{"formula": "a-InGaZnO4 obtained at a quenching rate of 3 K ps⁻¹", "case": "In atom (bonded to 6 O; 2.78 Å from the defect) at interstitial H (charge +1; as a hydroxyl; nearest metals Zn at 2.4 Å, In at 2.6 Å, In at 2.7 Å, In at 2.8 Å and In at 2.8 Å)", "xc": "r2SCAN", "remark": "such values missed their lab check, which had only other elements; a learned potential made the glass", "¹¹⁵In NQCC (C_Q) [MHz]": -130, "quadrupolar asymmetry parameter η_Q": 0.35}